r2SCAN+rVV10 gives C27H26O5S (space group P1) a volume of 9.2 Å^3/atom. r²SCAN gives Dy3SnC (space group Pm-3m) an average Bader volume of Dy of 18.3 Å^3, an average Bader volume of Sn of 43.2 Å^3 and an average Bader volume of C of 17.4 Å^3. r²SCAN gives MnFe5Al6 (space group Cmmm) a manganese 3d occupation number per atom of 5.9, a band center ε_3d − EF of occupied Mn states of -2.39 eV, an iron 3d occupation number per atom of 6.8, a band center ε_3d − EF of occupied Fe states of -2.71 eV, an aluminum 3p occupation number per atom of 2.5 and a band center ε_3p − EF of occupied Al states of -4.08 eV. r2SCAN+rVV10 predicts that the Mössbauer signal from 119Sn nuclei in Sr5SnTe6 (space group C2/m) has an isomer shift at Sn nuclei (CaSnO3 or SnO2 standard) of 3.86 mm/s, a quadrupole splitting ΔEQ of Sn of 0.02 mm/s, a main component Vzz of the EFG tensor at Sn of -0.192 ×10²¹ V/m² and an asymmetry parameter η of the Sn EFG tensor of 0.24. r²SCAN predicts that Y3RuAl3Sn2 (space group P-62m) has an unscreened Drude plasma frequency ħω_p of 1.67 eV, a first (lowest) plasmon energy of 14.56 eV, a fraction of incident sunlight absorbed by an opaque specimen of 51 %, a T_vis of a 10 nm film of 25 %, a hyperbolic bandwidth of 0.00 eV and an average interband ε₂ between 800 and 2500 nm of 22. r2SCAN+rVV10 gives LiTl3Np2Te6 (space group C2/m) an energy above the hull (EAH) of 49 meV per atom, an atomization energy per atom of 3.63 eV per atom, a density of 7.62 g/cm³ and a ΔEf with SOC of -0.798 eV per atom. r²SCAN predicts that HfRhIrSn (space group F-43m) has an ε2^inter(0.5 eV) of 120, an ε2^inter(0.75 eV) of 43, an ε2^inter(1 eV) of 25, an ε2^inter(1.25 eV) of 13, an ε2^inter(1.5 eV) of 8.5 and an ε2^inter(2 eV) of 12. r²SCAN gives Nb2VIr (space group P4_2/mmc) a Re(ε) at 633 nm of -4.7 and an ε2 at 633 nm of 38. r²SCAN predicts that ZrTi2V (space group P4/mmm) has a smallest spin wave velocity of 19 km s⁻¹. r²SCAN predicts that Sc6CrSb2 (space group P-62m) has an average Bader volume of Sc of 14.5 Å^3, an average Bader volume of Cr of 38.9 Å^3 and an average Bader volume of Sb of 40.2 Å^3. r2SCAN+U predicts that KCeTiO4 (space group P4/nmm) has an energy above the hull (EAH) of 0.0 meV per atom and a density of 4.91 g/cm³. r2SCAN shifted to the HSE06 gap gives Ba3PbZr2O9 (space group P-3m1) a refractive index in the long-wavelength limit of 2.06, an ion-clamped dielectric constant of 4.22, an index of refraction at 589 nm of 2.10, a birefringence in the long-wavelength limit of 0.001, a birefringence at a wavelength of 589 nm of 0.002 and a νd of 32. r²SCAN gives Ta3Ru2Pt (space group Pmma) an average Bader volume of Ta of 13.5 Å^3, an average Bader volume of Ru of 17.9 Å^3 and an average Bader volume of Pt of 19.7 Å^3. r2SCAN shifted to the HSE06 gap predicts that AgHgRhF6 (space group P-31c) has a refractive index in the long-wavelength limit of 1.83, an ion-clamped dielectric constant of 3.36, an index of refraction at 589 nm of 1.91, a birefringence in the long-wavelength limit of 0.146, a birefringence at a wavelength of 589 nm of 0.185 and an optical absorption edge at 1 μm⁻¹ (direct transitions only) of 2.96 eV. r²SCAN gives Zr4CS5 (space group C2/m) a partial DOS of Zr 4d states at EF per eV and Zr atom of 0.61, a partial DOS of C 2p states at EF per eV and C atom of 0.060 and a partial DOS of S 3p states at EF per eV and S atom of 0.15. r2SCAN+rVV10 predicts that K3LaCe2Se6 (space group C2/m) has a nearest-neighbour bond length d(Ce–Se) of 2.99 Å, a nearest-neighbour bond length d(La–Se) of 3.02 Å and a nearest-neighbour bond length d(K–Se) of 3.31 Å. r²SCAN predicts that Sr2Pd4AgSn3 (space group P-4m2) has a heat of formation of -0.66 eV per atom. r2SCAN+rVV10 gives NaAuSiH6 (space group P1) a volume of 14.2 Å^3/atom. r²SCAN predicts that Sr2Pd4InSn (space group P-3m1) has an unscreened Drude plasma frequency ħω_p of 5.71 eV, a minimum unscreened plasma energy over polarizations of 2.70 eV, a first (lowest) plasmon energy of 10.16 eV, a −ε1/ε2 at 633 nm of 0.51, a fraction of incident sunlight absorbed by an opaque specimen of 36 % and a T_vis of a 10 nm film of 50 %. r2SCAN + spin-orbit coupling predicts that AgMnS2 (space group P-1) has a MCA constant of 0.73 MJ/m³ and a MAE of 0.34 meV per magnetic atom. r²SCAN predicts that MgCu2P2 (space group P-3m1) has an ε2^inter(3 eV) of 3.5 and an ε2^inter(5 eV) of 12. r²SCAN gives Hf4AuC2N (space group R-3m) a Re(ε) at 633 nm of -0.24 and an ε2 at 633 nm of 8.9. r²SCAN gives Ba4MgSi2N6 (space group Fddd) an average Bader volume of Ba of 25.1 Å^3, an average Bader volume of Mg of 6.7 Å^3, an average Bader volume of Si of 3.5 Å^3 and an average Bader volume of N of 19.1 Å^3. r²SCAN gives Ta8N (space group P4_2/mnm) a hyperbolic bandwidth of 0.00 eV and an average interband ε₂ between 800 and 2500 nm of 34.